DFT results

When In2Ga2SSe3 in Cm is calculated with PBE+D3(BJ), the mean atomic volume is 26.0 A^3/atom. When a sheet of SnPt2S6 in P-31m (2 layers) is calculated with PBE+D3(BJ), the electron affinity χ is 4.68 eV. We ran PET-OMat-S (machine-learned potential) on a neutral In-on-Sc antisite (site 3 of 3) in Sc6InN7 in Immm (28-atom cell, from the pure elements) and found that its E$_f$ is 4.57 eV. We ran PBE+D3(BJ) on a sheet of Ge2CO2 in I-4m2 (5 layers) and found that its energy of cleavage is 0.38 J/m².